| Compound | Space group | Case | Functional | Remark | Result |
|---|---|---|---|---|---|
| β-Si₃N₄(0001) termination carrying 6.0 NH₂ + 6.0 NH per nm² | - | N atom (in C9H17N2Zr; bonded to 2 C and Zr; accepting an H bond from N; one of 2 alike) of the adsorbed product of the step N-H* + ZrCp(NMe2)3 → N-Zr(C5H5)(NMe2)2* + HNMe2, adsorbate coverage of 0.67 per nm² | r2SCAN on r2SCAN+rVV10 geometries | the product may have lower forms | Bader charge of N (ground state) -1.29 e; Bader charge of N (with the core hole, counting its charge) -1.21 e; adsorbate's gain of Bader electrons with the core hole (which overstates the charge transfer) 0.14; range of the initial-state N 1s shifts over the like atoms (highest less lowest) 0.19 eV |
| bare AlN(10-10) | - | surface N atom (bonded to 4 Al; 0.8 Å below the surface's top heavy atom; one of 6 alike) | r2SCAN on r2SCAN+rVV10 geometries | - | Bader charge of N (ground state) -2.42 e; Bader charge of N (with the core hole, counting its charge) -1.79 e |
| Ru(0001), with a full layer of H in fcc hollows | - | N atom (bonded to H, C and N) of intact adsorbed 1,2,4-triazole, coverage 0.99 per nm² | r2SCAN on r2SCAN+rVV10 geometries | - | Bader charge of N (ground state) -0.89 e; Bader charge of N (with the core hole, counting its charge) -0.98 e; adsorbate's gain of Bader electrons with the core hole (which overstates the charge transfer) 0.61 |
| monoclinic ZrO2 | P21/c | F on O's site next to N on O's site, charge 0, on the O site with 3 Zr at 2.05 to 2.16 Å and the O site with 4 Zr at 2.15 to 2.27 Å, atom: N with 4 Zr at 2.12 to 2.22 Å, 1 F at 2.55 Å and 3 O at 2.65 to 2.73 Å, part of the defect | r2SCAN meta-GGA | - | Bader charge of N (ground state) -1.69 e |
| Si2N2O | Cmc21 | vacancy of O, charge 0 | r2SCAN meta-GGA | the vacancy's electrons may be shared out unevenly | Bader charge of N (one atom 3.6 Å from the defect's centre) -2.31 e; Bader charge of Si (mean over 2 atoms 3.6 Å from the defect's centre) 3.12 e |
| SiO₂ (amorphous, Si-CH₃ coverage 4.1 nm⁻²) | - | N atom (in a molecule with no bond to the surface; bonded to H and 2 C; donating an H bond to O) of intact adsorbed imidazole, adsorbate coverage of 0.69 per nm² | r2SCAN on r2SCAN+rVV10 geometries | one small patch, and a learned potential made the glass | Bader charge of N (ground state) -1.37 e; Bader charge of N (with the core hole, counting its charge) -1.26 e; adsorbate's gain of Bader electrons with the core hole (which overstates the charge transfer) 0.09 |
| wurtzite gallium(III) nitride | - | As–Ga complex (As_N–Gaᵢ), q = +1 | r2SCAN meta-GGA | - | Bader charge of N (one atom 4.5 Å from the defect's centre) -1.60 e |
| bare TiN(100) | - | N atom (in C9H24HfN3; bonded to 2 C and Hf) of the adsorbed product of the step Hf(NEtMe)4 → Hf(NEtMe)3* + NEtMe*, coverage 0.86 per nm² | r2SCAN on r2SCAN+rVV10 geometries | the product may have lower forms | Bader charge of N (ground state) -1.30 e |
| Si-terminated bare CoSi₂(111) surface (outermost trilayer Si-Co-Si) | - | N atom (bonded to 2 C and Zr, and to Si of the surface; one of 3 alike) of intact adsorbed ZrCp(NMe2)3, adsorbate coverage of 0.91 per nm² | r2SCAN on r2SCAN+rVV10 geometries | - | Bader charge of N (ground state) -1.49 e; Bader charge of N (with the core hole, counting its charge) -1.33 e; adsorbate's gain of Bader electrons with the core hole (which overstates the charge transfer) 0.57; range of the initial-state N 1s shifts over the like atoms (highest less lowest) 0.05 eV |
| Ir(111), with a quarter layer of O in fcc hollows (2×2) | - | N atom (bonded to N, and to Ir of the surface) of intact adsorbed N2, coverage 0.98 per nm² | r2SCAN on r2SCAN+rVV10 geometries | - | Bader charge of N (ground state) -0.50 e; Bader charge of N (with the core hole, counting its charge) -0.77 e; adsorbate's gain of Bader electrons with the core hole (which overstates the charge transfer) 0.91 |
| clean (110) surface of molybdenum | - | N atom (in NH2; bonded to 2 H, and to 2 Mo of the surface; one of 2 alike) of the adsorbed product of the step N2H4 → NH2* + NH2* (N2H4 dissociates at its N-N bond), adsorbate coverage of 0.89 per nm² | r2SCAN on r2SCAN+rVV10 geometries | the product may have lower forms | Bader charge of N (ground state) -1.35 e; Bader charge of N (with the core hole, counting its charge) -1.31 e; adsorbate's gain of Bader electrons with the core hole (which overstates the charge transfer) 0.54 |
| amorphous HfO2 between TiN(001) electrodes with 5.2 more O per nm² | - | N atom (bonded to 5 Ti at 2.04 to 2.15 Å; 3.5 Å from the defect's centre; in the electrode's outer plane) at Si on Hf's site (3.1 Å into the amorphous HfO2 from the electrode's outer plane) in a stack | r2SCAN meta-GGA | one small model of the interface; the stack has a lower, rebuilt form | Bader charge of N (ground state) -1.66 e |
| clean (111) surface of rhodium | - | N atom (bonded to 2 C and Hf, and to Rh of the surface; one of 3 alike) of intact adsorbed HfCp(NMe2)3, adsorbate coverage of 1.01 per nm² | r2SCAN on r2SCAN+rVV10 geometries | - | Bader charge of N (ground state) -1.18 e; Bader charge of N (with the core hole, counting its charge) -1.17 e; adsorbate's gain of Bader electrons with the core hole (which overstates the charge transfer) 0.68 |
| a-Al₂O₃ functionalized with OH at 7.2 groups/nm² | - | N atom (in NH2; bonded to 2 H, and to O of the surface; accepting an H bond from O) of reacted NH (turned into NH2 (with H from the slab, on O)), adsorbate coverage of 0.90 per nm² | r2SCAN on r2SCAN+rVV10 geometries | one small patch, and a learned potential made the glass; the surface is metastable, as it has a lower form; other products may be lower | Bader charge of N (ground state) -0.67 e; Bader charge of N (with the core hole, counting its charge) -0.77 e; adsorbate's gain of Bader electrons with the core hole (which overstates the charge transfer) 0.53 |
| clean RuAl(110) slab | - | N atom (bonded to 3 C and Al) of intact adsorbed AlH3(NMe3), adsorbate coverage of 1.00 per nm² | r2SCAN on r2SCAN+rVV10 geometries | partly dissociated, with a bond stretched by over 18% | Bader charge of N (ground state) -1.27 e |
| hydroxylated monoclinic HfO₂ (1̄11) facet with 2.3 terminal OH and 2.3 μ-OH groups per nm² | - | N atom (in C9H24HfN3; bonded to 2 C and Hf) of the adsorbed product of the step O-H* + Hf(NEtMe)4 → O-Hf(NEtMe)3* + HNEtMe, adsorbate coverage of 0.76 per nm² | r2SCAN on r2SCAN+rVV10 geometries | the product may have lower forms | Bader charge of N (ground state) -1.30 e; Bader charge of N (with the core hole, counting its charge) -1.20 e; adsorbate's gain of Bader electrons with the core hole (which overstates the charge transfer) 0.20 |
| Co | Fm-3m | N migration by the interstitial mechanism, ferromagnetic, at the highest saddle for diffusion in three dimensions, N next to 4 Co | RPBE | - | Bader charge of N -0.94 e; Bader volume of N 7.8 Å³; magnetic moment of N 0.07 μB; change in total magnetic moment from the perfect crystal -3.7 μB |
| elemental silver (Ag) | No. 225 | nitrogen interstitial at an intrinsic-type stacking fault with (111) fault plane | r2SCAN (VASP) | - | Bader charge of N (on the lowest site in the fault) -1.0 e; shortest N-Ag distance (on the lowest site in the fault) 2.204 Å; Bader charge of N (far from the fault) -1.0 e; shortest N-Ag distance (far from the fault) 2.203 Å; relaxation volume (far from the fault) 11.5 Å³ |
| an extra N atom in amorphous TaN | - | in one cell, at the most stable site, with nearby atoms Ta 2.07, Ta 2.08, Ta 2.10, Ta 2.16, Ta 2.23 Å away | r2SCAN meta-GGA | a learned potential made the glass | Bader charge of N -1.64 e; rough partial volume of N 3.7 Å³; largest displacement of a host atom (one of Ta) 0.20 Å |
| unfunctionalized (101̄0) face of ZnO in the wurtzite structure | - | N atom (in C9H24HfN3; bonded to 2 C and Hf, and to Zn of the surface; one of 2 alike) of the adsorbed product of the step Hf(NEtMe)4 → Hf(NEtMe)3* + NEtMe*, adsorbate coverage of 0.75 per nm² | r2SCAN on r2SCAN+rVV10 geometries | the product may have lower forms | Bader charge of N (ground state) -1.23 e; Bader charge of N (with the core hole, counting its charge) -1.19 e; adsorbate's gain of Bader electrons with the core hole (which overstates the charge transfer) 0.26 |
| TiN(001)/a-Al₂O₃/TiN(001) (+5.2 O/nm²) | - | N atom (bonded to 6 Ti at 2.07 to 2.42 Å; 2.2 Å into the electrode from the electrode's outer plane) in a stack | r2SCAN meta-GGA | one small model of the interface; the stack has a lower, rebuilt form | Bader charge of N (ground state) -1.78 e |
| bare Cu(111) | - | N atom (bonded to 2 C and Si; one of 3 alike) of intact adsorbed SiH(NMe2)3, coverage 1.14 per nm² | r2SCAN on r2SCAN+rVV10 geometries | - | Bader charge of N (ground state) -1.57 e |
| bare MgO(100) | - | N atom (in C2H6N; bonded to 2 C, and to Mg of the surface) of the adsorbed product of the step SiMe3(NMe2) → SiMe3* + NMe2*, coverage 0.71 per nm² | r2SCAN on r2SCAN+rVV10 geometries | the product may have lower forms | Bader charge of N (ground state) -1.29 e; Bader charge of N (with the core hole, counting its charge) -1.21 e; adsorbate's gain of Bader electrons with the core hole (which overstates the charge transfer) 0.13 |
| bare amorphous InGaZnO4 | - | N atom (bonded to 2 C and In, and to Zn of the surface) of intact adsorbed In(NMe2)3, coverage 0.86 per nm² | r2SCAN on r2SCAN+rVV10 geometries | one small patch, and a learned potential made the glass | Bader charge of N (ground state) -1.22 e; Bader charge of N (with the core hole, counting its charge) -1.19 e; adsorbate's gain of Bader electrons with the core hole (which overstates the charge transfer) 0.28 |
| clean (110) surface of tungsten | - | N atom (in C8H23N4Zr; bonded to 2 C and Zr) of reacted Zr(NMe2)4 (split into C8H23N4Zr (on W) and H (on W)), adsorbate coverage of 0.88 per nm² | r2SCAN on r2SCAN+rVV10 geometries | other products may be lower; the hole is probably overscreened in this small cell; a charge-transfer final state, so the main line may lie higher | Bader charge of N (with the core hole, counting its charge) -1.20 e; adsorbate's gain of Bader electrons with the core hole (which overstates the charge transfer) 0.80 |